Within vdW-DF2, the (100) surface of Sc2Ti2Ge2N (I4/mmm) (10.0 Å film) is found to have an E_vac − EF of 4.01 eV.
A (10-10) film of Ti3Pd3Ge2Si (about 11 Å thick (on the ordered crystal's own axes)) was studied in HSE06, where its E_vac − EF equals 3.62 eV.
Within PBEsol, monoclinic HgGeSe (100) (P21/m, no. 11) (11.8 Å thick layer) (remark: doubtful) is found to have an E_vac − EF of 4.23 eV.
Within TASK, rhombohedral Fe2Co2Al (0001) (R-3m, no. 166) (8.3 Å thick layer) is found to have an E_vac − EF of 3.64 eV.
Within r2SCAN, the (101) surface of CsRu2As2 (I4/mmm) (15.5 Å film) is found to have an E_vac − EF of 3.90 eV.
Within r2SCAN, orthorhombic EuCoO3 (100) (10.6 Å thick layer) (remark: doubtful) is found to have an E_vac − EF of 5.06 eV.
Within r2SCAN+SOC, trigonal IrRhPd (10-10) (P-3m1, no. 164) (7.0 Å thick layer) is found to have an E_vac − EF of 5.07 eV.
Within PBEsol, hexagonal YbAuSb (10-10) (P63mc, no. 186) (8.1 Å thick layer) is found to have an E_vac − EF of 4.41 eV.
orthorhombic Rb2Ni3S4 (110) (Fmmm, no. 69) (10.0 Å thick layer) was studied in r2SCAN+rVV10, where its E_vac − EF equals 3.95 eV.
Within r2SCAN, a (11-20)-oriented film of La2PdCuO6 (~8 Å thick, outermost O replaced by S) (remark: doubtful: a missing or small moment may come from starting with too little spin, or none) is found to have an E_vac − EF of 6.68 eV.
Within r2SCAN+SOC, P replacing Se (P_Se) (site 4 of 4) in a sheet of Zr3TaSe8 (dopant: P, 4.17%) is found to have an E_vac − EF of 5.12 eV.
Within HSE06, orthorhombic BaAsF (001) (Cmcm, no. 63) (4.3 Å thick layer) (remark: doubtful: this k-mesh is coarse for a metal) is found to have an E_vac − EF of 3.59 eV.
cubic VGe (001) (P213, no. 198) (7.2 Å thick layer) was studied in r2SCAN, where its E_vac − EF equals 4.30 eV.
Within r2SCAN+rVV10, P substituting for Te in a sheet of ScTeI (1 in 12) (remark: doubtful) is found to have an E_vac − EF of 5.82 eV.
Within vdW-DF-C09, orthorhombic AgCuAu2Sn2 (110) (Cmme, no. 67) (10.6 Å thick layer) is found to have an E_vac − EF of 4.46 eV.
Within HSE06, tetragonal LaMnFeSi2 (100) (I-4m2, no. 119) (7.9 Å thick layer) is found to have an E_vac − EF of 3.71 eV.
Within HSE06, orthorhombic Au3In5Sb (010) (Imm2, no. 44) (20.9 Å thick layer) is found to have an E_vac − EF of 4.11 eV.
Within r2SCAN+D4+SOC, tetragonal Al2BP2As (100) (I-4m2, no. 119) (5.5 Å thick layer) (remark: doubtful) is found to have an E_vac − EF of 5.32 eV.
Within r2SCAN+rVV10, tetragonal Ti5WCo4 (101) (P4/mmm, no. 123) (11.8 Å thick layer) is found to have an E_vac − EF of 4.25 eV.
Within rVV10, a sheet of Si2Te (Cmcm) (2 layers) is found to have an E_vac − EF of 4.11 eV.
Within r2SCAN+SOC, orthorhombic HfAs (010) (Cmcm, no. 63) (9.7 Å thick layer) is found to have an E_vac − EF of 4.45 eV.
tetragonal BaMg2PtAu (100) (I4mm, no. 107) (6.6 Å thick layer) was studied in r2SCAN (remark: doubtful), where its E_vac − EF equals 3.28 eV.
Within r2SCAN+SOC, orthorhombic LaRu2B2 (010) (Fddd, no. 70) (9.1 Å thick layer) is found to have an E_vac − EF of 3.92 eV.
Within v2-sregTM, orthorhombic Mg2PtPd3 (100) (Cmmm, no. 65) (6.0 Å thick layer) is found to have an E_vac − EF of 4.60 eV.